First-principles data

gas-phase ligand exchange between RuH2F3 and AlH3 to form RuH3F2 and AlH2F by ωB97X-D3(BJ) -> newly formed Ru–H bond distance in product 1 1.57 angstrom, Mayer bond order between the newly bonded Ru and H atoms in the first product 0.68, Hirshfeld charge of Ru in the first product 0.59 e, Al-F bond length in the second product (bond formed by the reaction) 1.66 angstrom, MBO of the newly formed Al–F bond in product 2 1.08, q(Al) (Hirshfeld, second product) 0.61 e